Computed values

According to MACE-MPA-0 (machine-learned potential), monoclinic Mn2Fe3 [C2/m] has a G_Hill of 78.31 GPa, an E_Hill of 187.3 GPa, a Hill-averaged Poisson ratio of 0.196, a polycrystalline longitudinal elastic wave velocity vl of 4.981 km s⁻¹, a transverse elastic wave velocity in the polycrystal of 3.062 km s⁻¹ and a Debye temperature from elastic constants of 451.9 K.
At the SevenNet-0+D3(BJ) (machine-learned potential) level, rhombohedral KScTe2 [R-3m] shows a G_Hill of 13.92 GPa, an E_Hill of 36.72 GPa, an elastic modulus C11 of 53.12 GPa, an elastic modulus C12 of 21.31 GPa, an elastic modulus C13 of 26.48 GPa and an elastic modulus C33 of 49.36 GPa.
At the MACE-MPA-0 (machine-learned potential) level, Al2Sn2Se3S [Fmm2] shows a G_Hill of 20.81 GPa, an E_Hill of 51.84 GPa, a frequency of the highest optical mode at Γ in the computed cell of 419.6 cm⁻¹, a formation energy referenced to the I4/mcm phases of AlSnS2 and AlSnSe2 of 1.245 meV atom⁻¹, a Hill-averaged Poisson ratio of 0.245 and a polycrystalline longitudinal elastic wave velocity vl of 3.705 km s⁻¹.
At the PET-OMat-S+D3(BJ) (machine-learned potential) level, Mg2Cl3Br [Pmm2] shows a G_Hill of 7.48 GPa, an E_Hill of 19.31 GPa and a Hill-averaged Poisson ratio of 0.291.
At the EAM (force field) level, trigonal Pd2Au7 [P-31m] shows a G_Hill of 31.96 GPa, an E_Hill of 90.28 GPa, an elastic modulus C11 of 225.1 GPa, an elastic modulus C12 of 150.2 GPa, an elastic modulus C13 of 140.4 GPa and an elastic modulus C33 of 238.3 GPa.
At the PET-OMat-S (machine-learned potential) level, tetragonal HfPdAgSi2 [I-4m2] shows a G_Hill of 35.78 GPa, an E_Hill of 99.27 GPa, an elastic modulus C11 of 165.7 GPa, an elastic modulus C12 of 143.9 GPa, an elastic modulus C13 of 122.6 GPa and an elastic modulus C33 of 213.7 GPa.
At the SevenNet-0 (machine-learned potential) level, trigonal Cd2HgSSe2 [P3m1] shows a G_Hill of 13.07 GPa, an E_Hill of 35.79 GPa, an elastic modulus C11 of 66.11 GPa, an elastic modulus C12 of 36.51 GPa, an elastic modulus C13 of 33.32 GPa and an elastic modulus C33 of 72.76 GPa.
According to PET-OMat-S (machine-learned potential), rhombohedral La2FeSn [R3m] (remark: not the ground state) has a G_Hill of 19.93 GPa, an E_Hill of 50.29 GPa, an elastic modulus C11 of 82.39 GPa, an elastic modulus C12 of 36.04 GPa, an elastic modulus C13 of 21.35 GPa and an elastic modulus C33 of 33.95 GPa.